Calculations on a sheet of Mo3Se2S4 with r2SCAN+rVV10 (remark: doubtful: it includes the strain energy of another functional's geometry) yield a ΔE_mix vs. isostructural 2D MoSe2 and 2D MoS2 of -2.111 meV atom⁻¹.